First-principles data

ordered Ga0.75Al0.25As in Pm, monoclinic (shear strain of +4.5% between the [001] and [100] directions) was studied in SCAN, where its electron effective mass equals 0.05 electron masses.